α-cristobalite SiO2(101) with 4.9 single silanols per nm², band of the bend of OH bonded to Mo (mixed with the torsion of OH bonded to Mo; the lower in wavenumber of 2 such; one mode per cell) at the reacting site after the step O-MoCl3(OH)* + H2O → O-MoCl2(OH)2* + HCl (earlier: MoCl5 binds at O-H and loses Cl as HCl, then H2O replaces the grafted group's Cl with OH, releasing HCl), 1.6 nm² cell by rev-vdW-DF2 (remark: not checked against measurements; the product may have lower forms) -> IIR per cell (E ⊥ surface) 0.1 km/mol
isolated Mo adatom at the A step of stepped Ti(0001) (square microfacet) by DFT (PBEsol) (remark: the same calculation in r2SCAN+rVV10 missed its lab check on metal adatoms; one such structure, met by chance) -> adsorption energy vs. the gas-phase atom in the incorporated or restructured geometry -6.494 eV
amorphous gallium zinc oxide with an atomic Ga:Zn ratio of 1:5, O atom (neighbours Ga at 1.85 Å (which has 4 O), Zn at 1.91 Å (4 O), Zn at 1.98 Å (3 O); 2.44 Å from the defect) at an O vacancy (charge 0; the missing O was bonded to 1 Ga and 3 Zn; nearest metals Zn at 1.3 Å, Zn at 1.6 Å, Zn at 1.8 Å, Ga at 2.3 Å and Zn at 3.3 Å) by LAK with a full core hole on r²SCAN geometries (remark: such values missed their lab check; a learned potential made the glass) -> E_onset(with defect) − E_onset(without defect) for the same atom's O K-edge absorption -0.32 eV, O K-edge NEXAFS centroid shift referenced to the same atom without the defect 0.06 eV
sapphire (alumina), Hf_Al-La_Al associate, minimum-energy configuration at every charge state by hybrid DFT (HSE06) (remark: not checked against measurements) -> P_min (q = +1, EF at VBM), lowest principal value of the elastic dipole tensor Pij (P > 0 for expansion) 38.2 eV, elastic dipole P_mid (intermediate eigenvalue, positive for outward expansion of the crystal), charge +1, EF = VBM 49.8 eV, largest elastic dipole eigenvalue at charge +1, Fermi energy at the valence-band maximum (positive if the lattice expands) 49.8 eV
zinc telluride (ZnTe), C_Te center, charge state -2, free-carrier scattering neglected, defect concentration 1 × 10²⁰ cm⁻³, T = 300 K, RTA by PBEsol (partly with r²SCAN force constants) + T-matrix and Boltzmann transport (remark: the same calculation in r2SCAN missed its lab check on dopants that give free carriers; the defect's scattering is probably a little low) -> frequency below which phonons carry 50% of the heat 0.88 THz, mean free path below which phonons carry 50% of the heat 440 nm
reaction Rh(MeCp)(chd)(g) + 5/4 chd(g) → Rh(s) + 13/4 C6H6(g) + 11/4 H2(g), chd: 1,3-cyclohexadiene by RPBE//rev-vdW-DF2 (remark: this method missed its lab check, putting depositions too far uphill) -> electronic energy change of the reaction, ΔE -0.92 eV, Gibbs free energy of reaction at 200 °C and 1 bar partial pressure of each gas -3.71 eV, Gibbs free energy of reaction at 300 °C and 1 bar partial pressure of each gas -4.17 eV, Gibbs free energy of reaction at 400 °C and 1 bar partial pressure of each gas -4.64 eV
adsorbate-free anatase TiO2(001), etch step CHF3(g) → CF2 (near the surface, with no covalent bond to it) + F (on 1 Ti) + H (on 1 O), with the surface's Ti-O parted (CHF3 breaking its C-F bond), lateral cell area of 1.28 nm² by r²SCAN+rVV10 (remark: other bonds change too; the saddle covers only a later part of the step; the surface is metastable, as it has a lower form) -> transition-state Bader charge of the reacting Ti atom 2.33 e, transition-state Bader charge of the reacting O atom -1.07 e, transition-state Bader charge of the reacting C atom 1.46 e, transition-state Bader charge of the reacting F atom -0.65 e
carbon (C) in Fd-3m, B_C-H_i associate, total magnetization (μB): 0 for q = 0, 1 for q = -1 by HISS (remark: the pair isn't bound at some charges; one vibration describes it poorly; from an extrapolated curve; such values missed their lab check) -> Huang–Rhys S of the final charge state -1 after a vertical transition at the geometry of charge state 0 24
amorphous Ga2O3, Ga atom (with a share of the trapped electrons; neighbours O at 1.89, 2.03, 2.04 and 2.10 Å; nearest metal Ga at 2.42 Å; 3.63 Å from the defect) at an O vacancy holding one H (charge -1; as H on metal; the missing O was bonded to 3 Ga; nearest metals Ga at 1.9 Å, Ga at 2.0 Å, Ga at 2.2 Å, Ga at 3.0 Å and Ga at 3.2 Å) by LAK on r²SCAN geometries (remark: such values missed their lab check; a learned potential made the glass; metals trap two of the electrons) -> ⁷¹Ga quadrupolar coupling constant C_Q -37.1 MHz, ηQ 0.65
reaction Ni(EtCp)* + H* → Ni* + EtCpH* on Al-terminated Ni2Al3(10-11), EtCpH: 1-ethylcyclopentadiene by r²SCAN+rVV10//rev-vdW-DF2 (remark: this method puts whole depositions too far uphill) -> reaction energy relative to isolated adsorbed species, without coadsorbate interactions 1.36 eV
monoclinic hafnium oxide, Lu_Hf-Ta_Hf associate, charge +1, spin 1/2, about C1 symmetry, nucleus: O with 3 Hf at 2.06 to 2.16 Å, 2.65 Å from the atom with the most spin by r²SCAN on HSE06 geometries (remark: in a test radical the isotropic part was over 25% off the all-electron value) -> a_iso(¹⁷O) -15.4 MHz, anisotropic ¹⁷O hyperfine coupling constant b (A∥ = a + 2b) -14.8 MHz
bixbyite indium oxide, Al_In-Mo_In associate, charge +3, on the In site with 6 O at 2.18 Å and the In site with 6 O at 2.13 to 2.23 Å, atom: O with 1 Mo at 1.82 Å and 2 In at 2.36 to 2.39 Å, 1.8 Å from the defect by HSE06 ΔSCF on r²SCAN geometries (remark: such values missed their lab check) -> O 1s core-level shift relative to the perfect crystal 1.91 eV
aluminum nitride (AlN), O_N-Y_Al associate, charge 0, spin 1/2, about C1 symmetry, nucleus: N with 4 Al at 1.86 to 1.91 Å, 1.91 Å from the atom with the most spin by hybrid DFT (HSE06) (remark: this charge is never the stable one) -> ¹⁴N principal hyperfine coupling constant (smallest in magnitude) 40.1 MHz, nitrogen-14 hyperfine interaction tensor eigenvalue with the middle absolute value 40.4 MHz, ¹⁴N hyperfine A-tensor eigenvalue with the largest absolute value 48.0 MHz, core-polarization contribution to the ¹⁴N isotropic hyperfine coupling constant -1.70 MHz
(Ga, W) co-doped rutile TiO2 with 2 Ga and 1 W on Ti sites in 16 formula units, lowest-energy configuration found, zero stress, Fmm2, ideal rutile axes a ≤ b by DFT (LDA) (remark: the same calculation in r2SCAN+rVV10 missed its lab check; undoped rutile TiO2 comes out much too soft) -> soft-mode frequency (E ∥ a) 67 cm-1, soft-mode frequency (E ∥ b) 67 cm-1, frequency of the soft mode polarized along c 74 cm-1, fractional soft-mode contribution to ε_ion along a 0.23, soft-mode share of the b-axis lattice permittivity 0.23, soft-mode share of the c-axis lattice permittivity 0.31
Ni(CH2CHCH2)Cp adsorbed on Si-terminated NiSi2(111) precovered with 5.2 CH3 per nm², simulation cell of 1.15 nm² in the surface plane by optB88-vdW//rev-vdW-DF2 (remark: the same calculation in rev-vdW-DF2 missed its lab check on clean surfaces) -> formation energy w.r.t. Ni(CH2CHCH2)(C5H5)(g) -0.90 eV, change in E_ads with respect to the pristine surface (positive = less strongly bound) 0.94 eV
β-Si3N4(0001) with 6.0 NH2 and 6.0 NH per nm², reaction N-SiH(NH2)2* + NH3 → N-Si(NH2)3* + H2 (co-reactant's ligand exchange; following N-H* + SiH2Cl2 → N-SiH2Cl* + HCl and then N-SiH2Cl* + NH3 → N-SiH2(NH2)* + HCl and then N-SiH2(NH2)* + NH3 → N-SiH(NH2)2* + H2; the grafted Si is bonded to one NH of the surface), 1.50 nm² cell by HSE06-D3(BJ)//r²SCAN+rVV10 -> calculated E_gap (thin slab, incl. surface states, before reaction) 4.31 eV, highest occupied level of the slab relative to the vacuum level before the reaction -5.19 eV, E_LUMO of the slab vs. vacuum (before the step) -0.89 eV, calculated thin-slab band gap including surface states at the transition state 3.73 eV, calculated band gap of the thin slab after the reaction step (surface states included, any gas-phase product removed) 4.12 eV, slab HOMO energy vs. vacuum after reaction (any gas-phase product removed) -5.03 eV